First-principles data

bare GaAs(111)B surface in its (2×2) phase, neutral Be atom on Ga's site, 1.66 nm² cell by r2SCAN+rVV10 -> mean length of the Be atom's bonds to the host (in the second atomic layer) 2.23 Å, mean length of the Be atom's bonds to the host (in the fourth atomic layer) 2.28 Å, mean length of the Be atom's bonds to the host (in the sixth atomic layer) 2.27 Å